Calculated properties

Formula  System  Method  Remark  Result  experiment
RuAl (110) deposited on HfSiO<sub>4</sub> (100) (zircon structure)  -  r2SCAN+rVV10 with HSE06 band edges  -  n-type SBH 2.59 eV  -
Cr (110) deposited on BaWO<sub>4</sub> (101) (scheelite structure)  -  r2SCAN+rVV10 with HSE06 band edges  -  n-type SBH 1.02 eV  -
Zr<sub>2</sub>Ag contact to O-terminated diamond (100)  -  r2SCAN with HSE06 band edges  this method failed its lab check  n-type SBH 3.44 eV; p-type SBH 1.86 eV  -
Ni (111) deposited on TiO<sub>2</sub> (110) (brookite structure)  -  r2SCAN+rVV10 with HSE06 band edges  -  n-type SBH 0.54 eV  Ni on TiO2 (rutile): Schottky barrier for electrons = 1.1 eV (film, 298 K, effective barrier, thermally grown oxide on Ti, current-voltage)
Zr contact to InGaAs<sub>2</sub> (001)  -  r2SCAN with HSE06 band edges  this method failed a lab check: a barrier's change between two contacts on one III–V crystal; this method failed a lab check: a barrier's change between two nitrides or other such compounds on Si or Ge  n-type SBH -0.16 eV; p-type SBH 0.67 eV  -
TbZn (100) contact on Sr<sub>3</sub>Sn<sub>2</sub>O<sub>7</sub> (100)  -  r2SCAN+rVV10 with HSE06 band edges  this method failed a lab check: a barrier's change between two metals on one substrate; 4f levels left out  n-type SBH -0.30 eV; p-type SBH 4.43 eV  -
NiGe on c-BN(110)  -  r2SCAN with HSE06 band edges  this method failed its lab check  n-type SBH 2.97 eV; p-type SBH 2.81 eV  -
monolayer GaS on HfSiS  -  r2SCAN+rVV10 with HSE06 band edges  this method failed a lab check: a barrier's change between two contacts, against spectra  n-type SBH 1.198 eV; p-type SBH 2.077 eV  -
LaH<sub>2</sub> (111) contact on KErS<sub>2</sub> (0001)  -  r2SCAN+rVV10 with HSE06 band edges  this method failed a lab check: a barrier's change between two metals on one substrate; 4f levels left out  n-type SBH 2.03 eV; p-type SBH 1.17 eV  -
TaSi<sub>2</sub> contact to Si (100), with Ti segregation  -  r2SCAN with HSE06 band edges  this method failed its lab check  n-type SBH 0.60 eV; p-type SBH 0.52 eV  -
C54-TiSi<sub>2</sub>(111)//Si(001) interface, Pt on Ti site  1.12×10¹⁴ atoms/cm²  r2SCAN  another sort of site lies lower; an idealized interface; this method failed its lab check  Schottky barrier height for electrons 0.49 eV; hole barrier height 0.29 eV  -
Zn on Ga2AsP(110)  -  r2SCAN with HSE06 band edges  this method failed a lab check: a barrier's change between two contacts on one III–V crystal; this method failed a lab check: a barrier's change between two nitrides or other such compounds on Si or Ge  n-type SBH 1.14 eV; p-type SBH 0.67 eV  -
MoS<sub>2</sub> monolayer contacted by Y (0001)  -  r2SCAN+rVV10 with HSE06 band edges  this method failed a lab check: a barrier's change between two contacts, against spectra  n-type SBH 0.536 eV; p-type SBH 1.542 eV  -
Ni(111) on Al2O3(100) (β-gallia structure)  -  r2SCAN+rVV10 with HSE06 band edges  -  n-type SBH 2.67 eV  Ni on Al2O3: Schottky barrier for electrons = 3.5 eV (approximate, MOCVD film on GaN, reverse bias -1 V, thermal I-V activation energy)
Ag (001) deposited on Y<sub>2</sub>Si<sub>2</sub>O<sub>7</sub> (110) (thortveitite structure)  -  r2SCAN+rVV10 with HSE06 band edges  -  n-type SBH 2.49 eV  -
Ni(111) on CaF2(111) (fluorite structure)  -  r2SCAN+rVV10 with HSE06 band edges  -  n-type SBH 3.59 eV  -
h-BN monolayer contacted by NbN (100)  -  r2SCAN+rVV10 with HSE06 band edges  -  n-type SBH 1.265 eV; p-type SBH 4.356 eV  -
Nb3In on 4H-SiC(0001)  -  r2SCAN with HSE06 band edges  this method failed its lab check  n-type SBH 0.98 eV; p-type SBH 2.15 eV  -
LaZn<sub>5</sub> (0001) contact on Li<sub>2</sub>S (111)  -  r2SCAN+rVV10 with HSE06 band edges  this method failed a lab check: a barrier's change between two metals on one substrate  n-type SBH 1.18 eV; p-type SBH 3.14 eV  -
TiC contact to AlP (001)  -  r2SCAN with HSE06 band edges  this method failed a lab check: a barrier's change between two contacts on one III–V crystal; this method failed a lab check: a barrier's change between two nitrides or other such compounds on Si or Ge  n-type SBH 0.57 eV; p-type SBH 1.69 eV  -
H_i at the NiSi<sub>2</sub>(111)/Si(111) interface, type A  1.95×10¹⁴ atoms/cm²  HSE06  another sort of site lies lower; an idealized interface; the same calculation in r2SCAN failed its lab check  Schottky barrier height for electrons 0.60 eV; hole barrier height 0.55 eV  -
Fm-3m HfN(100) on P-6c2 BaTiSi3O9(0001)  -  r2SCAN+rVV10 with HSE06 band edges  this method failed a lab check: a barrier's change between two metals on one substrate  n-type SBH 1.31 eV; p-type SBH 3.76 eV  -
TaC (100) contact on BaMg<sub>2</sub>P<sub>2</sub> (0001)  -  r2SCAN+rVV10 with HSE06 band edges  this method failed a lab check: a barrier's change between two metals on one substrate  n-type SBH 0.52 eV; p-type SBH 1.24 eV  -
NiSi contact to Si (110), with F segregation  -  r2SCAN with HSE06 band edges  this method failed its lab check  n-type SBH 0.49 eV; p-type SBH 0.62 eV  -